Computed values

compound	case	method	remark	segregation energy from the same sort of site in bulk MoSi2 (negative if bound) (most stable site) [eV]
Mo-site Zn in the (112)[1$\bar{1}$0] symmetric tilt GB of MoSi$_{2}$ (C11b)	solute coverage 1.22 atoms/nm²	PBEsol	not checked against measurements	-0.79